1. amorphous form of InGaZnO4, In atom (bonded to 5 O; to 6 O without the defect; 2.50 Å from the defect) at an O vacancy holding two H (charge +2; as one H on metal and a hydroxyl; the missing O was bonded to 1 In, 1 Ga and 1 Zn; nearest metals Zn at 1.9 Å, Ga at 2.0 Å, In at 2.5 Å, Ga at 2.7 Å and Ga at 3.1 Å): HSE06 on r²SCAN geometries (remark: such values missed their lab check, which had only other elements; a learned potential made the glass) quadrupole coupling constant C_Q of ¹¹⁵In 261 MHz
2. baddeleyite (ZrO2), V_Zr, q = -3, S = 1/2, approximately C1 symmetry: DD-PBE0 on HSE06 geometries (remark: this charge is never the stable one) total oxygen spin population 1.02 electrons, total zirconium spin population -0.02 electrons
3. amorphous HfO2 with 6.7 OH per nm², reaction O-H* + Ru(EtCp)2 → O-Ru(EtCp)* + EtCpH (Ru(EtCp)2 = bis(ethylcyclopentadienyl)ruthenium) at a full inhibitor layer of butanethiol (bound by BuSH + OH* → C4H9S* + H2O; 3.3 per nm²), less one molecule per cell,, 1.19 nm² cell: r²SCAN+rVV10 (remark: not checked against measurements; one patch of a glass that a learned potential made) reaction energy with the products still adsorbed, referenced to the separated reactants 0.29 eV, net reaction energy with reactants and products at infinite separation 1.99 eV
4. gas-phase reaction Nb(OMe)5 → Nb(OMe)4 + OMe: a collision-limit estimate on ωB97M(2)//PBE0-D3(BJ) (remark: not checked against measurements) log10 of the upper limit to the high-pressure-limit rate constant (s⁻¹) at 200 °C -23.0, log10 of the upper limit to the high-pressure-limit rate constant (s⁻¹) at 300 °C -15.7, log10 of the upper limit to the high-pressure-limit rate constant (s⁻¹) at 400 °C -10.6
5. interstitial O in amorphous Ga-Zn oxide (Ga:Zn = 5:1), at a site where it rests at charge 0 as a peroxide ion, with O bonded to Ga at 1.89 Å, and O bonded to Ga at 1.93 Å, Ga at 1.96 Å: DFT-HSE06 (remark: a learned potential made the glass; not checked against measurements, and a related check on crystals missed; a single hole may be bound too weakly; one site in one model) effective U of the defect -1.17 eV
6. ferrite (Fe), Sn_Fe: RPBE (remark: this method missed its lab check) principal value of the isotropic elastic dipole tensor, P (positive = expansive) 13.2 eV
7. a-InGaZnO (In:Ga:Zn = 1:2:1), Ga atom (bonded to 5 O; 3.51 Å from the defect) at an O vacancy holding one H (charge +1; as H on metal; the missing O was bonded to 1 In and 2 Ga; nearest metals Ga at 1.8 Å, In at 1.9 Å, Ga at 2.2 Å, Ga at 3.6 Å and Ga at 3.7 Å): LAK on r²SCAN geometries (remark: such values missed their lab check; a learned potential made the glass; includes a lasting rearrangement of the glass) ⁷¹Ga quadrupolar coupling constant C_Q -29.3 MHz
8. hydroxylated α-Al2O3(0001), with 15.3 bridging OH per nm², recoil ejection of OH from the surface, kick along the outward normal to the group OH as a whole, which has 2 O-Al bonds to the surface and whose O lies 0.86 Å below the highest atom, 1.37 nm² cell at 0 K: r²SCAN molecular dynamics (remark: not checked against measurements; the fragment may still share charge with the slab where its flight was stopped) estimated residual outward kinetic energy of OH after escape, for a recoil energy of 8.56 eV 0.07 eV
9. gas-phase dissociative electron attachment e⁻ + SnH2(PMe3) → SnH(PMe3)⁻ + H: CCSD(T)//ωB97X-D3(BJ) (remark: not checked against measurements; a ground state's spin is unsure) thermochemical threshold E_th(0 K) 2.19 eV
10. rhombohedral Ca3Ni7B2 [No. 166], after r2SCAN structural relaxation: r²SCAN + Boltzmann transport with a constant mean free path (remark: not checked against measurements) three-axis average of the transverse orbital MR at a field-mean free path product of 100 T nm 3.9 %, three-axis average of the transverse orbital MR at a field-mean free path product of 1000 T nm 120 %, orbital Δρ/ρ (B ∥ I, three-axis average, Bℓ = 100 T nm) 2.1 %, orbital Δρ/ρ (B ∥ I, three-axis average, Bℓ = 1000 T nm) 37 %
11. surface reaction CH2CHCH2O* + O* ⟶ CHCHCH2O* + OH* on the Co(0001) slab: rev-vdW-DF2 d(C–H) at the transition state for the bond being cleaved 1.53 Å, d(H–O) at the transition state for the incipient bond 1.26 Å, ν_imag of the transition state (magnitude, slab frozen) 1559 cm⁻¹, net Bader charge of the adsorbate at the transition state -1.71 e, ΔZPE‡ (forward) -0.14 eV
12. Ga dangling bond (two As and one O neighbours) near the interface of Al2O3 on Ga-terminated GaAs(001), 0.8 Å into the GaAs from interface 1, the upper cation-terminated (001) face of GaAs against Al2O3, total charge 0, reaction: Ga-H + HF → Ga-F + H2: HISS (remark: one path at one site in one model; the start was held apart, and is no minimum; not checked against measurements) initial-state energy E_IS referenced to the isolated neutral passivated dangling bond and HF(g) 0.79 eV
13. one In atom on a free-standing pristine MoSe2 monolayer with the trigonal prismatic 1H structure, at its adsorption site: r²SCAN+rVV10 (remark: the spin state depends on the k-mesh) In magnetic moment (Hirshfeld) 0.02 Bohr magnetons, net magnetic moment (spin) 1 Bohr magnetons
14. NHN/Rh(111): optB88-vdW//rev-vdW-DF2 (remark: the same calculation in rev-vdW-DF2 missed its lab check) formation energy ΔE_f with respect to gaseous NH3 and H2 1.52 eV
15. cluster of 5 Rh atoms on the clean Ta termination of θ-TaN(0001), minimum-energy configuration found, non-reacted with the surface: r²SCAN+rVV10 (remark: this method missed its lab check; a larger cell may hold a lower, longer shape; the program warned about an electronic state; the slab's magnetism may be an artefact) energy gain per atom on clustering of isolated adatoms (positive if clustering is favourable) -0.03 eV, energy required to detach a single atom from the cluster onto the bare surface as an isolated adatom 0.00 eV, energy per atom relative to the bulk metal -0.93 eV, average binding energy per atom of the supported cluster, free-atom reference (positive = bound) 6.72 eV, energy to split into supported clusters of 3 and 2 atoms 0.07 eV
16. Si(110), with one H on each top Si atom, etch step (*Si)(*SiH)2SiH + Cl2(g) → (*Si)(*SiH)2SiCl + HCl(g) (Cl2 replacing H), 1.25 nm² cell: HSE06-D3(BJ)//r²SCAN+rVV10 (remark: its k-points omit Γ, so the gap may be too wide) theoretical initial thin-slab band gap including surface states 2.51 eV, highest occupied level of the slab relative to the vacuum level before reaction -5.55 eV, E_LUMO − E_vac of the slab before reaction -3.04 eV, theoretical electronic gap of the thin product slab (surface states included, no gas-phase products present) 2.51 eV, E_HOMO − E_vac of the slab (after the step, any gaseous product desorbed) -5.72 eV, E_LUMO of the reacted slab (E_vac = 0, any gas product removed) -3.20 eV